Calculated properties

Crystal & Space group & Functional & Result \\
\hline
MnNi2P & Fm-3m & DFT-PBE & lowest q = 0 optical phonon frequency ν$_{opt}$ (minus sign if imaginary) 137.4 cm⁻¹ \\
Cu2ZnSnSe4 & I-42m & DFT-PBEsol & lowest q = 0 optical phonon frequency ν$_{opt}$ (minus sign if imaginary) 54.79 cm⁻¹ \\
L12 Pd$_3$Mn & - & WC & net spin moment 1.09 μB/atom \\
Al$_3$Ga$_2$InP$_6$ & Cm & DFT-PBEsol & hole effective mass m$_h$* harmonically averaged over directions 0.280 m_e \\